Calculated properties

* symmetric tilt grain boundary in hcp Re with tilt axis [1-100] and grain boundary plane (11-27): r²SCAN + Landauer transport (remark: this method missed its lab check; may depend on the cell's size; may not be converged) specific resistance 1.02 fΩ m², mean electron reflection probability 59.4 %, Landauer conductance per area 0.5808 ×10¹⁵ S/m²
* N-terminated rock-salt TaN(111) / bcc Mo(110) junction, from bottom to top, interface supercell of 5:6 surface cells, strain no more than 0.7%, close-packed rows 19° off those of the crystal before: PBEsol + Landauer transport (remark: the same calculation in r2SCAN missed its lab check on sharp joins of pure metals; an idealized interface; a form of nearly equal energy has another resistance; a layer is distorted or partly rebuilt) specific resistance 2.12 fΩ m², Landauer conductance per area 0.3530 ×10¹⁵ S/m²
* (31-43) twin boundary of MoP with the WC structure: LAK + Landauer transport (remark: the same calculation in r2SCAN missed its lab check on pure metals' clean boundaries) specific resistance 2.02 fΩ m², mean electron reflection probability 57.0 %, Landauer conductance per area 0.2819 ×10¹⁵ S/m²
* Σ19 (32-50)[0001] symmetric tilt grain boundary in hcp Zr: r²SCAN + Landauer transport (remark: this method missed its lab check; a lower structure may exist; may depend on the cell's size; the boundary changed form in its last relaxation) specific resistance 2.71 fΩ m², mean electron reflection probability 56.9 %, Landauer conductance per area 0.2099 ×10¹⁵ S/m²